DFT-PBEsol gives ordered Mg$_{0.25}$Cd$_{0.5}$Hg$_{0.25}$Se (Cm) an electron band mass of 0.06 m_0. DFT-PBEsol predicts that cubic CsSnCl$_{3}$ (Pm$\bar{3}$m) has an electron band mass of 0.14 m_0.